{"compound": "ThHfCl8", "space_group": "I-4m2", "method": "r2SCAN meta-GGA", "remark": "doubtful: the cell and its end members may not have kept one structure", "mixing energy relative to ThCl4 and HfCl4 in the I41/amd structure [meV atom⁻¹]": 19.06}